Computed values

At the r²SCAN level, LiCdInO3 (C2/m) shows an atomic volume of 11.8 A^3/atom.
According to r2SCAN+rVV10, zirconium nickel indium antimonide (Zr$_2$Ni$_2$InSb) (P$\bar{4}$m2, tetragonal) has an atomic volume of 18.8 A^3/atom.
According to r2SCAN+rVV10, LaCl (P63/mmc) has an atomic volume of 25.0 A^3/atom.
At the r²SCAN level, lithium magnesium phosphide (Li$_4$MgP$_2$) (R3m, rhombohedral) shows an atomic volume of 15.1 A^3/atom.
At the r²SCAN level, potassium lithium bromide (KLiBr$_2$) (Cmc2$_1$, orthorhombic) shows an atomic volume of 29.4 A^3/atom.
According to r²SCAN, GeOs2AsS2 (Cm) has an atomic volume of 16.4 A^3/atom.
At the r²SCAN level, Zr$_3$Pb intermetallic (Cmcm, orthorhombic) shows an atomic volume of 22.9 A^3/atom.
According to r2SCAN+rVV10, BiCa$_4$ITe$_2$ (Cmmm, orthorhombic) has an atomic volume of 33.3 A^3/atom.